Simulation summary

We ran optB88-vdW//rev-vdW-DF2 on the reaction chain-C6* → 2 CCC* on Al-terminated θ-CuAl2(001) (chain-C6: a chain of bare carbon atoms) (remark: the same calculation in rev-vdW-DF2 missed its lab check; a much lower path may exist) and found that its activation barrier relative to the adsorbed reactant is 1.58 eV. When interstitial hydrogen in amorphous indium zinc oxide (In:Zn = 1:5) (charge -1, as a hydroxyl whose O is bonded to Zn at 1.93 Å, Zn at 1.93 Å, with the next O 1.55 Å from H) is calculated with r2SCAN meta-GGA (remark: a learned potential made the glass; this method's wavenumbers just missed their lab check), the ν_O-H (harmonic) is 2564 cm⁻¹, the r(O–H) is 1.022 angstrom and the Bader charge of the hydrogen atom is 0.63 e. When Se_As at the (111) intrinsic stacking fault in indium(III) arsenide in F-43m, No. 216 (charge +1) is calculated with PBEsol on rescaled r2SCAN geometries (VASP) (remark: not checked against measurements; uncertain by about 0.005 eV from the potential step across the fault), the dopant segregation energy at the site closest to the fault plane, taken from the side of the polar fault with the lower dopant energy, negative values meaning segregation is favored is 0.000 eV and the minimum segregation energy over sites near the planar fault, for the side of the polar fault on which the defect has the lower energy, negative if bound to the fault is -0.007 eV. When an O atom (in C9H21O6Ti; bonded to H and O; donating an H bond to O) of the adsorbed product of the step O-Ti(OiPr)3* + O3 → O-Ti(OiPr)2(OCMe2-OOOH)* (earlier: Ti(OiPr)4 binds at O-H and loses OiPr as iPrOH) on hydroxylated anatase TiO2(001), with 4.7 terminal OH per nm² (coverage 0.78 per nm²) is calculated with r2SCAN ΔSCF on r2SCAN+rVV10 geometries (remark: not checked against measurements; the real surface's full reconstruction is left out; the product may have lower forms; less sure, as electrons probably drifted into a level that the hole pulls down), the O 1s CLS vs. O-bonded O in gas-phase O3 is -2.64 eV and the final-state effect on the oxygen 1s core-level shift from oxygen bonded to another O atom in an isolated O3 molecule is -1.64 eV. We ran r2SCAN+rVV10 on an inhibitor layer of diethyl sulfide (bound by Et2S → C2H5S* + C2H5*) on bare TiN(100) surface (1.78 nm² cell, 0.6 molecules per nm²) and found that its average sulfur–titanium distance for the bonds that attach the adsorbate to the surface is 2.65 angstrom, its mean Bader (QTAIM) charge of a molecule's largest adsorbed fragment is -0.61 e and its difference in cell dipole moment, inhibited minus uninhibited surface (positive if its positive end points outward) is -0.47 e Å. We ran HISS on interstitial H near the interface of Al2O3 on As-terminated In0.5Ga0.5As(001) (1.3 Å into the In0.5Ga0.5As from interface 2, the lower As-terminated (001) face of In0.5Ga0.5As against Al2O3, bonded to 1 As at charge +1, bonded to 1 As at charge -1, Fermi level at the VBM of In0.5Ga0.5As, against H2 molecules) (remark: one site in one model; not converged with the cell's size; not checked against measurements) and found that its defect formation energy in charge state -1 is 0.79 eV. We ran r2SCAN meta-GGA on near-interfacial V_O in an amorphous Al2O3/InGaZn4O7 bilayer, both layers amorphous (0.2 Å into the amorphous Al2O3 from interface 1, total charge 0, reaction: the O vacancy + H2 → 2 H on its cations) (remark: one path at one site in one model; not checked against measurements) and found that its activation energy of the forward reaction is 0.59 eV, its activation energy for the reverse reaction, Ea,r is 1.42 eV and its reaction energy ΔEr (EFS − EIS) is -0.83 eV. When the gas-phase reaction Ir(MeCp)(chd) + H2O → Ir(OH)(chd) + MeCpH (chd: 1,3-cyclohexadiene) is calculated with r2SCAN-D4//PBE0-D3(BJ) (remark: not checked against measurements; the saddle lies below the separated products; the barrier from the reactants' complex may be much higher), the enthalpy of activation, ΔH‡, at T = 298 K for a single step, with separated reactants as the zero of enthalpy is 122.6 kJ mol⁻¹. We ran PBE0-D3(BJ) on gaseous Pb(NEtMe)2 and found that its electric dipole moment is 0.73 D, its HOMO level is -5.46 eV, its calculated E_gap (HOMO-LUMO) is 3.93 eV, its zero-point vibrational correction is 574.8 kJ mol⁻¹, its standard molar entropy at 298 K is 486 J/(mol K) and its strongest IR band position (harmonic) is 2961 cm⁻¹. We ran ωB97M-V//r2SCAN+rVV10 on the reaction O-[C5H13O2Si]* + Hf(NMe2)4 → O-Hf(NMe2)3* + [C5H13O2Si]NMe2 (Hf(NMe2)4 = tetrakis(dimethylamido)hafnium) at a full inhibitor layer of trimethoxy(propyl)silane (bound by Si(nPr)(OMe)3 + H* → SiC5H13O2* + CH4O; 1.6 per nm²) on amorphous Ta2O5 with 4.7 OH/nm² (1.27 nm² cell) (remark: not checked against measurements; one patch of a glass that a learned potential made; other bonds change too; the slab has a lower form) and found that its reaction energy from the separated reactants to the adsorbed products is -1.02 eV. When the gas-phase dissociative electron attachment e⁻ + FeCp(SiH3)(CO)2 → FeCp(CO)2 + SiH3⁻ is calculated with ωB97M-V//ωB97X-D3(BJ) (remark: not checked against measurements; the double hybrid and the other functionals disagree), the thermochemical threshold at 0 K is 1.05 eV. When a vacant aluminum site (VAl) in Al8Mo3 in C2/m, No. 12 (the 4i Al site whose nearest neighbor is Al at 2.68 Å, cell with β = 101°) is calculated with r2SCAN + defect scattering theory (remark: not checked against measurements; only the initial slope, as a whole at.% may add far less; may not be converged with the cell's size), the direction-averaged residual resistivity per atomic percent in the dilute limit is 1810 μΩ cm per at.%, the specific residual resistivity along the a axis (dilute limit) is 1460 μΩ cm per at.%, the residual resistivity increase per at.% of defects along [010], dilute limit is 2680 μΩ cm per at.% and the Δρ0,c per at.% in the dilute limit is 1440 μΩ cm per at.%. When the reaction O-HfBr3* + H2S → O-HfBr2(SH)* + HBr (co-reactant's ligand exchange; following O-H* + HfBr4 → O-HfBr3* + HBr; the grafted Hf is bonded to one O and one OH of the surface) on α-cristobalite SiO2(101) with 4.9 Q3 silanols (single Si-OH) per nm² (1.63 nm² cell) is calculated with HSE06-D3(BJ)//r2SCAN+rVV10 (remark: not checked against measurements), the adsorption energy prior to reaction, negative for binding is -0.52 eV, the E_rxn (separated products vs. separated reactants) is 0.67 eV, the ΔE_rxn from the separated reactants to the separated products, at the most favourable site found is 0.59 eV, the E(adsorbed products) − E(separated reactants), before desorption is 0.28 eV and the desorption energy of the gaseous product is 0.39 eV. When the product complex of the gas-phase ligand exchange Ni(acac)2 + AlCl3 → Ni(acac)Cl + Al(acac)Cl2 (triplet; acac: acetylacetonate) is calculated with ωB97X-D3(BJ), the length of the additional Ni-Cl bond between the two reactants is 2.32 angstrom, the Mayer bond order of the extra nickel–chlorine bond connecting the two reactant fragments is 0.54, the length of the additional O-Al bond between the two reactants is 1.97 angstrom, the Mayer bond order of the extra oxygen–aluminum bond connecting the two reactant fragments is 0.46, the Hirshfeld partial charge summed over the first reactant's atoms is 0.30 e and the excess of spin-up over spin-down electrons on the first reactant's atoms is 1.84. We ran LAK on r2SCAN geometries on an O atom (bonded to 4 In; 2.86 Å from the defect) at interstitial H (charge -1; as a hydroxyl; nearest metals In at 2.4 Å, In at 2.5 Å, In at 2.6 Å, In at 2.8 Å and In at 3.1 Å) in non-crystalline In2O3 (remark: such values missed their lab check; a learned potential made the glass; the structure isn't a minimum in HSE06; metals trap two of the electrons, and in HSE06 such forms are almost never as stable as charge +1; includes a lasting rearrangement of the glass) and found that its NQCC C_Q for ¹⁷O is 1.80 MHz. When the removal of one surface atom as NH3(g) on AlN(0001), with NH2 on three in four of the top Al atoms and NH3 on the rest, after adsorbing 6.0 HF per nm² (1.00 nm² cell) is calculated with RPBE//r2SCAN+rVV10 (remark: not checked against measurements; an upper bound; the polar slab has an unscreened field), the minimum removal energy over the sites sampled, any ligands coming from the surface is 0.20 eV. We ran r2SCAN ΔSCF on zinc-site lithium next to zinc-site magnesium (LiZn–MgZn) in B4 zinc(II) oxide (charge -1, atom: Mg with 4 O at 1.92 to 1.98 Å, part of the defect) (remark: such values missed their lab check, which had only other elements; the frozen core may make Mg's shifts 10 to 20% too large) and found that its Mg 2p core-level binding energy shift relative to substitutional Mg on the Zn site in charge state 0 is -0.52 eV, its initial-state Mg 2p binding-energy shift with respect to the Mg_Zn defect with charge 0 is -0.53 eV and its final-state contribution to the Mg 2p core-level shift relative to Mg on the Zn site in charge state 0 is 0.01 eV. We ran ωB97X-D3(BJ) on gaseous AlHCl⁻ (singlet, anion of: chlorohydridoaluminium) and found that its energy of zero-point vibrations is 0.152 eV. We ran B2GP-PLYP-D3(BJ)//ωB97X-D3(BJ) on the gas-phase dissociative electron attachment e⁻ + RhH2Cl → RhHCl + H⁻ (remark: not checked against measurements; a species has a lower, rearranged form) and found that its thermochemical threshold at 0 K is 2.21 eV. When an S atom (in C2H5S; bonded to C, and to 2 Zr of the surface) of the adsorbed product of the step OH* + EtSH → SEt* + H2O on ZrO2(-111) (monoclinic, hydroxylated, bridging OH at 4.5 nm⁻²) (coverage 0.75 per nm²) is calculated with PBEsol ΔSCF on r2SCAN+rVV10 geometries (remark: its lab check passed, but had no case like this; the product may have lower forms), the S 2p3/2 BE (vs. E_vac of the adsorbate-free surface, one-point calibration to experiment) is 166.16 eV. We ran PBEsol ΔSCF on HSE06 geometries on an Al atom (bonded to 1 H at 1.66 Å and 5 O at 1.84 to 2.23 Å; bonded to the added H; 2.0 Å into the amorphous Al2O3 from the interface) at interstitial H (charge -1; 1.5 Å into the amorphous Al2O3 from the interface) in a stack of amorphous Al2O3 on amorphous SiO2 (remark: atoms' shifts narrowly missed their lab check; one small model of the interface; the frozen core made Al's shifts 12% off in test molecules) and found that its XPS binding-energy shift of Al 2p from the same atom's defect-free value is -0.91 eV, its initial-state Al 2p binding energy shift relative to the same atom in the defect-free structure is -0.69 eV and its final-state component of the Al 2p CLS vs. the same atom in the defect-free cell is -0.22 eV. When a Ga atom (bonded to 3 O; to 4 O without the defect; 2.47 Å from the defect) at an O vacancy (charge +2; the missing O was bonded to 1 Ga and 2 Zn; nearest metals Ga at 2.5 Å, Zn at 2.8 Å, Zn at 2.9 Å, In at 3.0 Å and Ga at 3.7 Å) in amorphous InGaZnO4 of low density (4.75 g/cm³) is calculated with r2SCAN meta-GGA (remark: such values missed their lab check; a learned potential made the glass), the NQCC C_Q for Ga-71 is 56.6 MHz and the ηQ is 0.49. We ran LAK on Au3Y in Pmmn, No. 59 (r2SCAN structure, axes a < c < b) and found that its product of bulk resistivity and electron mean free path for current along a, with constant mean free path is 18.1 ×10⁻¹⁶ Ω m², its ρλ along the b axis at constant λ is 15.6 ×10⁻¹⁶ Ω m², its product of bulk resistivity and electron mean free path for current along c, with constant mean free path is 20.3 ×10⁻¹⁶ Ω m² and its resistivity-mean free path product ρλ in the constant-λ approximation (from the orientationally averaged conductivity) is 17.8 ×10⁻¹⁶ Ω m². When the etch step (*N)3SiF + H2O(g) → (*N)2SiF(OH) + *NH (H2O breaking the Si-N back bond) on amorphous Si3N4 with 4.3 NH2 and 4.3 NH per nm² (at a site where one Si atom starts bonded to F at 1.59, N at 1.73, N at 1.76, N at 1.78 Å, 1.16 nm² cell) is calculated with rev-vdW-DF2//r2SCAN+rVV10 (remark: not checked against measurements; its edge-sharing tetrahedra may be unusually reactive; one patch of a glass that a learned potential made; one site of one small amorphous model; the surface is metastable, as it has a lower form), the energy of the product relative to the separated reactants is -1.45 eV. When the reaction Mo(CO)6 → Mo(CO)5* + CO* at a full inhibitor layer of butanal (bound by butanal → C4H7O* + ½ H2; 5.9 per nm²) on bare (110) face of molybdenum (1.54 nm² cell, gas at 10 Pa) is calculated with transition-state theory on optB88-vdW//r2SCAN+rVV10 (remark: not checked against measurements; from a constrained structure, not a true saddle; with estimated vibrations), the log10 k_fwd (k_fwd in s⁻¹, adsorbed reactant) at 250 °C is -36.9. We ran HSE06 hybrid DFT on wurtzite Al0.75Sc0.25N co-doped with Ca on 2.08% of cation sites and O on 2.08% of anion sites (stress-free, one quasi-random Al35Sc12CaN47O cell, single domain) (remark: not checked against measurements) and found that its piezoelectric modulus e33 is 2.31 C/m², its piezoelectric modulus e31 is -0.72 C/m², its piezoelectric modulus e15 is -0.29 C/m² and its e31,f is -1.97 C/m². We ran PBEsol on HSE06 geometries on a carbon–silicon divacancy (VC–VSi) in 4H-carborundum in P63mc, No. 186 (4H polytype, charge -3, spin 1/2, on the hexagonal site of C and the quasi-cubic site of Si, about Cs symmetry, nucleus: Si with 3 C at 1.90 to 1.95 Å, 3.06 Å from the atom with the most spin, mean of 2 alike) (remark: the isotropic part lacks core polarization) and found that its A_iso(²⁹Si) is -63.3 MHz and its anisotropic ²⁹Si hyperfine constant b (A∥ = a + 2b) is -8.53 MHz. When polar orthorhombic (Pca21) Hf0.5Zr0.5O2 with Ga on 3.12% of the cation sites and F on 1.56% of the anion sites (stress-free, one quasi-random Zr16Hf15GaO63F cell, uniform polarization reversal with the polar and spacer layers swapping roles) is calculated with r2SCAN meta-GGA (remark: not checked against measurements), the ΔE between final and initial polarization states, E_final − E_initial, with dopants kept on their original sites is 14.9 meV per formula unit and the Psp (half the switching charge along c) is 48.7 μC cm⁻². When bulk o-Hf0.5Zr0.5O2 (space group Pca2_1) (ordered alloy, at -1% biaxial strain in its (001) plane) is calculated with r2SCAN+rVV10 (remark: not checked against measurements), the spontaneous polarization normal to (001) (counted from cubic fluorite) is 57.8 μC/cm². We ran harmonic transition-state theory on RPBE//rev-vdW-DF2 on AlH3I* + TiI3* -> TiHI3* + AlH2I* on γ-TiAl(110) with Al termination (remark: a bond is so stretched that an adsorbate may be little more than its pieces; the saddle is only one stage's, and another may be higher; DFT didn't follow the whole path) and found that its 200 °C forward rate constant per site at unit coverages, log10(k/s⁻¹) is 7.7, its 300 °C forward rate constant per site at unit coverages, log10(k/s⁻¹) is 8.6, its 400 °C forward rate constant per site at unit coverages, log10(k/s⁻¹) is 9.3 and its log10 kb (s⁻¹ per site, unit coverages) at 300 °C is 7.6. When the first transition state in the aqueous cleavage of the Ge-Cl bond of Ge(OH)3-Cl by H3PO4 (3 further explicit waters, etchant at 1 mol/L, associative path; at this point: Ge-O forms) is calculated with B3LYP-D4/C-PCM, the distance between the central Ge and the leaving Cl is 2.178 angstrom, the magnitude of the imaginary wavenumber is 48 cm⁻¹, the length of the partially formed Ge-O bond is 2.663 angstrom and the angle of the bond being formed to the leaving-group bond is 173 degrees. We ran r2SCAN-D4//PBE0-D3(BJ) on the gas-phase reaction RuF5 + NH3 → RuF4(NH2) + HF (remark: not checked against measurements) and found that its 298 K reaction enthalpy is -52.1 kJ mol⁻¹.